Calculated properties

Task: estimate the r²SCAN molecular dynamics result for the recoil ejection of ZrF from the surface of monoclinic ZrO₂(1̄11), initially bare, with O replaced by 2 F at 0.8 per nm² (ZrF (bridging ligands included) given a 21.11 eV kick normal to and out of the surface, 5 Zr-O, 1 Zr-F and 1 F-Zr bonds to the surface, Zr lying 1.15 Å below the top atom, 1.33 nm² lateral cell, 0 K, one MD run, desorbing fragment = kicked atoms with retained ligands, minus any that broke loose) (remark: may be off, as the trajectory didn't conserve energy well).
Answer: force pulling the departing fragment back (at 105.12 fs) 0.91 eV/Å, force pulling the departing fragment back (at 148.75 fs) 2.45 eV/Å, force pulling the departing fragment back (at 211.45 fs) -0.77 eV/Å and force pulling the departing fragment back (at 289.43 fs) 5.42 eV/Å

Task: estimate the r²SCAN molecular dynamics result for the recoil ejection of AlCl from the surface of α-Al₂O₃(0001), initially bare, with O replaced by 2 Cl at 2.9 per nm² (kick along the outward normal to the group fragment of 1 Al and 1 Cl as a whole, which has 2 Al-O and 2 Al-Cl bonds to the surface and whose Al lies 1.64 Å below the highest atom, 1.37 nm² cell at 0 K, one trajectory after a recoil of 9.496 eV, the departing fragment being the kicked atoms with any ligands that hung on them, less any that have broken away) (remark: may be off, as the trajectory didn't conserve energy well).
Answer: force pulling the departing fragment back (at 9.61 fs) 4.51 eV/Å, force pulling the departing fragment back (at 21.25 fs) 3.76 eV/Å, force pulling the departing fragment back (at 34.69 fs) 2.09 eV/Å, force pulling the departing fragment back (at 48.77 fs) 1.53 eV/Å, force pulling the departing fragment back (at 64.82 fs) 1.29 eV/Å and force pulling the departing fragment back (at 84.37 fs) 1.07 eV/Å

Task: estimate the r²SCAN molecular dynamics result for the recoil ejection of HfBr from the surface of monoclinic HfO₂(1̄11), initially bare, with O replaced by 2 Br at 3.1 per nm² (HfBr (bridging ligands included) given a 27.44 eV kick normal to and out of the surface, 4 Hf-O, 1 Hf-Br and 1 Br-Hf bonds to the surface, Hf lying 2.50 Å below the top atom, 1.31 nm² lateral cell, 0 K, one MD run, desorbing fragment = kicked atoms with retained ligands, minus any that broke loose).
Answer: force pulling the departing fragment back (at 13.03 fs) 6.17 eV/Å, force pulling the departing fragment back (at 23.35 fs) 6.51 eV/Å, force pulling the departing fragment back (at 36.22 fs) 5.93 eV/Å, force pulling the departing fragment back (at 49.63 fs) 6.15 eV/Å, force pulling the departing fragment back (at 65.52 fs) 6.20 eV/Å and force pulling the departing fragment back (at 81.68 fs) 4.44 eV/Å

Q: What does r²SCAN molecular dynamics give for the recoil ejection of Si(OH) from the surface of a-SiO₂ with 1.4 free OH/nm² (Si(OH) launched outward along the surface normal with 20.29 eV, all its atoms at one velocity, 3 Si-O surface bonds, Si 1.05 Å below the highest atom, 1.45 nm² cell at 0 K, single run, the outgoing fragment being the kicked atoms with any ligands still hanging on, minus any that broke away) (remark: a learned potential made the glass)?
A: The force pulling the departing fragment back (at 5.77 fs) is 6.34 eV/Å, the force pulling the departing fragment back (at 11.57 fs) is 8.19 eV/Å, the force pulling the departing fragment back (at 18.46 fs) is 8.71 eV/Å, the force pulling the departing fragment back (at 27.92 fs) is 8.58 eV/Å, the force pulling the departing fragment back (at 39.55 fs) is 2.50 eV/Å and the force pulling the departing fragment back (at 57.46 fs) is 4.88 eV/Å.